Within r2SCAN, PdB (I41/amd) is found to have a density of 9.212 g/cc, a mean nearest-neighbour distance of 1.999 angstrom, a unit-cell edge length a of 3.360 angstrom, a lattice constant c of 14.97 angstrom and a mean bond length between the Pd site and its 7 nearest neighbours of 2.406 angstrom.
K2TaBr6 (Fm-3m) was studied in HSE06, where its V/N equals 33 Å³/atom.
Within r2SCAN, CoAl2Si2 (C2/m) is found to have a unit-cell edge length a of 8.418 angstrom, a b-axis length of 3.671 angstrom, a lattice constant c of 9.060 angstrom, a density of 4.035 g/cc, a mean nearest-neighbour distance of 2.345 angstrom and a conventional-cell β of 96.22 deg.
Within r²SCAN+rVV10, W2TiTe6 (P-6m2) is found to have a density of 7.983 g/cc, a mean nearest-neighbour distance of 2.740 angstrom, a unit-cell edge length a of 3.600 angstrom, a lattice constant c of 21.89 angstrom and a mean bond length between the Te site and its 3 nearest neighbours of 2.740 angstrom.
Within HSE06, Ti3Sn (Pm-3m) ((001) in-plane biaxial strain of -1.6%) is found to have a V/N of 18 Å³/atom.
hexagonal Ta2N (P-31m) ((0001) in-plane biaxial strain of +0.75%) was studied in PBEsol, where its computed bandgap equals 0.0 eV. As measured, unstrained Ta2N (hexagonal, P63/mmc) has a band gap of 0 eV (metallic, no gap).
Within r2SCAN, BaVS2H (P4/mmm) is found to have a net magnetic moment μ of 0.0 Bohr magnetons per atom.
Ba2Zn7Ga (P-4m2) was studied in vdW-DF-C09 (remark: doubtful: it includes the strain energy of another functional's geometry), where its ΔE_f equals -0.2 eV atom⁻¹.
Within r2SCAN, CaO4 (C2/c) is found to have an electronic density of states near the Fermi level (within about 0.2 eV) of 0.817 states/eV per atom.
Within r2SCAN, Ir4Mn (C2/m) (pressurized to 8 GPa) is found to have a net magnetic moment μ of 0.0 Bohr magnetons per atom.
V3Mo2Cr4 (P-3m1) (at 20 GPa) was studied in LDA, where its electronic density of states near the Fermi level (within about 0.2 eV) equals 0.558 states/eV per atom.
Mn3CdO4 (Pmmm) was studied in r2SCAN (remark: not the ground state), where its net magnetic moment μ equals 1.9 Bohr magnetons per atom.